Simulation summary

r2SCAN-D4//ωB97X-D3(BJ) gives the gas-phase ion-pair formation e⁻ + GaFBr2 → GaBr2⁺ + F⁻ + e⁻ (remark: not checked against measurements) a thermochemical threshold energy at 0 K of 9.70 eV.
ωB97M-V//ωB97X-D3(BJ) predicts that the gas-phase dissociative ionization e⁻ + BiH3 → BiH2⁺ + H + 2 e⁻ (remark: not checked against measurements) has a thermochemical threshold energy at 0 K of 10.64 eV.
B2GP-PLYP-D3(BJ)//ωB97X-D3(BJ) predicts that the reaction IrFCl(g) + e⁻ → IrF⁻(g) + Cl(g) (remark: not checked against measurements) has a thermochemical threshold energy at 0 K of 2.30 eV.
r2SCAN-D4//ωB97X-D3(BJ) gives the process e⁻ + Ge(OH) → Ge⁻ + OH (DEA, gas phase) (remark: not checked against measurements) a thermochemical threshold energy at 0 K of 2.79 eV.
r2SCAN-D4//ωB97X-D3(BJ) predicts that the gas-phase ion-pair formation e⁻ + Ni(CO)3(PMe3) → Ni(CO)3⁻ + PMe3⁺ + e⁻ (remark: not checked against measurements; the double hybrid and the other functionals disagree) has a thermochemical threshold energy at 0 K of 7.69 eV.
ωB97M-V//ωB97X-D3(BJ) predicts that the ionizing collision of an electron with a free YHCl₂ molecule producing YHCl + Cl⁺ + 2e (remark: not checked against measurements) has a thermochemical threshold energy at 0 K of 18.40 eV.
r2SCAN-D4//ωB97X-D3(BJ) gives the reaction TaHCl₂(g) + e⁻ → TaHCl⁻(g) + Cl(g) (remark: not checked against measurements; a ground state's spin is unsure) a thermochemical threshold energy at 0 K of 4.24 eV.
ωB97M-V//ωB97X-D3(BJ) gives the gas-phase ion-pair formation e⁻ + Mo(NtBu)F → MoF⁻ + NtBu⁺ (rearranged) + e⁻ (remark: not checked against measurements; a ground state's spin is unsure) a thermochemical threshold energy at 0 K of 9.79 eV.
ωB97M-V//ωB97X-D3(BJ) predicts that the formation of the FeH⁺/H⁻ ion pair in electron collisions with free FeH₂ molecules (remark: not checked against measurements) has a thermochemical threshold energy at 0 K of 9.58 eV.
ωB97M-V//ωB97X-D3(BJ) predicts that the electron-induced heterolytic dissociation Fe(CO)₄(PH₃) → Fe(CO)₄⁻ + PH₃⁺ in the gas phase (remark: not checked against measurements; the double hybrid and the other functionals disagree) has a thermochemical threshold energy at 0 K of 9.05 eV.
ωB97M-V//ωB97X-D3(BJ) gives the formation of the PBr₂⁺/F⁻ ion pair in electron collisions with free PFBr₂ molecules (remark: not checked against measurements) a thermochemical threshold energy at 0 K of 9.97 eV.
CCSD(T)//ωB97X-D3(BJ) gives the gas-phase dissociative ionization e⁻ + Mo(C2H4)(CO)2 → Mo(C2H4)(CO) + CO⁺ + 2 e⁻ (remark: not checked against measurements; some of this molecule's thresholds have a large triples correction; a ground state's spin is unsure) a thermochemical threshold energy at 0 K of 16.18 eV.
ωB97M-V//ωB97X-D3(BJ) gives the gas-phase dissociative electron attachment e⁻ + iPrNH2 → CH3CHNH2 + CH3⁻ (parent molecule: isopropylamine) (remark: not checked against measurements) a thermochemical threshold energy at 0 K of 3.42 eV.
ωB97M-V//ωB97X-D3(BJ) predicts that the electron-induced dipolar dissociation of gaseous MoCl₂(OH) into MoCl₂⁺ and OH⁻ (remark: not checked against measurements) has a thermochemical threshold energy at 0 K of 11.24 eV.
r2SCAN-D4//ωB97X-D3(BJ) gives the gas-phase dissociative electron attachment e⁻ + RhMe(CO)2 → Rh(CO)2⁻ + CH3 (remark: not checked against measurements) a thermochemical threshold energy at 0 K of -0.03 eV.
r2SCAN-D4//ωB97X-D3(BJ) gives the gas-phase ion-pair formation e⁻ + GaF3(NCMe) → GaF3⁻ + MeCN⁺ + e⁻ (NCMe: acetonitrile) (remark: not checked against measurements) a thermochemical threshold energy at 0 K of 10.94 eV.
PBE0-D3(BJ)//ωB97X-D3(BJ) predicts that the gas-phase dissociative electron attachment e⁻ + W(N2) → W⁻ + N2 (remark: not checked against measurements; includes a large, rough spin-orbit shift; a ground state's spin is unsure) has a thermochemical threshold energy at 0 K of -0.23 eV.
r2SCAN-D4//ωB97X-D3(BJ) gives the gas-phase dissociative electron attachment e⁻ + ZnMe(OtBu) → Zn(OtBu)⁻ + CH3 (remark: not checked against measurements) a thermochemical threshold energy at 0 K of 1.39 eV.
ωB97M-V//ωB97X-D3(BJ) gives the gas-phase dissociative electron attachment e⁻ + AlCl(NEt2) → AlCl⁻ + NEt2 (remark: not checked against measurements) a thermochemical threshold energy at 0 K of 1.63 eV.
r2SCAN-D4//ωB97X-D3(BJ) predicts that the gas-phase dissociative electron attachment e⁻ + SnCl(OMe) → Sn(OMe) + Cl⁻ (remark: not checked against measurements) has a thermochemical threshold energy at 0 K of 0.64 eV.
CCSD(T)//ωB97X-D3(BJ) gives the reaction RuH(CO)₂(g) + e⁻ → Ru(CO)₂⁻(g) + H(g) (remark: not checked against measurements) a thermochemical threshold energy at 0 K of 1.22 eV.
B2GP-PLYP-D3(BJ)//ωB97X-D3(BJ) gives the gas-phase ion-pair formation e⁻ + BMeF2 → BMeF⁺ + F⁻ + e⁻ (remark: not checked against measurements) a thermochemical threshold energy at 0 K of 10.88 eV.
r2SCAN-D4//ωB97X-D3(BJ) predicts that the electron-induced heterolytic dissociation LaCl₃(OH₂) → LaCl₃⁻ + H₂O⁺ in the gas phase (remark: not checked against measurements) has a thermochemical threshold energy at 0 K of 11.84 eV.
ωB97M-V//ωB97X-D3(BJ) gives the gas-phase dissociative ionization e⁻ + EtCOOH → CH2C(O)OH + CH3⁺ + 2 e⁻ (parent molecule: propionic acid) a thermochemical threshold energy at 0 K of 13.43 eV.
r2SCAN-D4//ωB97X-D3(BJ) predicts that the gas-phase dissociative electron attachment e⁻ + InCl2(SMe) → InCl(SMe)⁻ + Cl (remark: not checked against measurements) has a thermochemical threshold energy at 0 K of 1.00 eV.
PBE0-D3(BJ)//ωB97X-D3(BJ) gives the gas-phase dissociative electron attachment e⁻ + AlHMe2 → AlMe2 + H⁻ (remark: not checked against measurements) a thermochemical threshold energy at 0 K of 2.82 eV.
r2SCAN-D4//ωB97X-D3(BJ) predicts that the gas-phase ion-pair formation e⁻ + AlMe(hfac) → AlMe⁺ + hfac⁻ + e⁻ (hfac: hexafluoroacetylacetonato) (remark: not checked against measurements) has a thermochemical threshold energy at 0 K of 9.03 eV.
r2SCAN-D4//ωB97X-D3(BJ) predicts that the gas-phase ion-pair formation e⁻ + Al(nPr)Cl → Al(nPr)⁺ + Cl⁻ + e⁻ (remark: not checked against measurements) has a thermochemical threshold energy at 0 K of 7.55 eV.
ωB97M-V//ωB97X-D3(BJ) gives gas-phase negative ion formation via e⁻ + TeO₃ → TeO₂ + O⁻ (remark: not checked against measurements) a thermochemical threshold energy at 0 K of 0.23 eV.
r2SCAN-D4//ωB97X-D3(BJ) gives the ionizing collision of an electron with a free ReBr₅ molecule producing ReBr₄ + Br⁺ + 2e (remark: not checked against measurements) a thermochemical threshold energy at 0 K of 14.09 eV.
CCSD(T)//ωB97X-D3(BJ) predicts that the electron-induced dipolar dissociation of gaseous NH₂OH into NH₂⁺ and OH⁻ (parent molecule: hydroxylamine) (remark: not checked against measurements) has a thermochemical threshold energy at 0 K of 11.97 eV.
r2SCAN-D4//ωB97X-D3(BJ) predicts that the reaction C₂H₅Br(g) + e⁻ → CH₃CHBr⁻(g) + H(g) (parent molecule: bromoethane) (remark: not checked against measurements) has a thermochemical threshold energy at 0 K of 3.39 eV.